First-principles data

At the SOGGA level, a neutral missing Pt atom (site 4 of 4) in Pt8PdAl2 in P-1, no. 2 (33-atom supercell, referenced to the pure elements) (remark: doubtful: it includes the strain energy of another functional's geometry) shows a formation enthalpy of 1.8 eV.
At the PET-OMat-S (machine-learned potential) level, Co8Al(001) surface in I4/mmm, no. 139 (film thickness 5.2 Å) shows a specific surface energy of 2.5 J/m².
According to r2SCAN+SOC, Ge substituting for As in BaCu6As2 in P4/mmm (1 in 8) has an energy of substitution of 0.9 eV.
At the vdW-DF3-opt1 level, Ru substituting for Ti in rock-salt titanium monocarbide in Fm-3m, no. 225 (site fraction 1/16) shows a density of states within about 0.4 eV of the Fermi energy of 0.302 states/eV per atom.
According to PBEsol+SOC, AlHfNbO6 in P42nm has a computed maximum gap around the Fermi energy of 2.426 eV and a computed gap between the highest occupied and lowest unoccupied levels of 2.426 eV.
According to PET-OMat-S (machine-learned potential), PtGaSi in P4/nmm, no. 129 has a formation energy per atom of -0.5 eV atom⁻¹.
At the PBEsol level, a (11-20) film of MgHfAs2 (about 8 Å thick (on the ordered crystal's own axes), with P for the outermost As) shows an E_vac − E_F of 4.3 eV.
At the rVV10 level, a two-dimensional structure of ordered MoS1.5Te0.5 in C2/m, no. 12 (2-layer) shows a hole effective mass (harmonic mean over directions) of 2.325 m₀.
According to r2SCAN+SOC, TaWAu in P4/nmm has a formation energy per atom of -0.1 eV atom⁻¹.
According to PBEsol, Mo substituting for Ta in TaO in Pm-3m (1 in 12) has an energy of substitution of 1.2 eV.
According to LDA, a neutral missing Sb atom in Rh2Sb in Pnma, no. 62 (supercell of 24 atoms, under rhodium-rich conditions) (remark: doubtful: it includes the strain energy of another functional's geometry) has a formation enthalpy of 3.1 eV.
At the BEEF-vdW level, In2BiO5(100) surface in C2/c, no. 15 (film thickness 10.3 Å) (remark: doubtful: it includes the strain energy of another functional's geometry) shows a specific surface energy of 1.1 J/m².
According to PBEsol, a neutral Ca vacancy (5-fold site) in BaCa3Pd in I4mm (25-atom cell, from the pure elements) has a formation enthalpy of 0.9 eV.
At the PBEsol level, a neutral Ti antisite on the Mo site in ZrTiMoCu in F-43m, no. 216 (32-atom host supercell) shows a density of states within about 0.4 eV of the Fermi energy of 0.822 states/eV per atom.
At the TM level, the neutral S self-interstitial in Cd6SSe2Te3 in P-4m2, no. 115 (24-atom supercell, referenced to the pure elements) (remark: doubtful: it includes the strain energy of another functional's geometry) shows a formation enthalpy of 0.7 eV.
According to HSE06, Al substituting for Ge in SrLaAuGe in F-43m, no. 216 (site fraction 1/8) (remark: doubtful: it includes the strain energy of another functional's geometry) has an energy of substitution of 1.0 eV.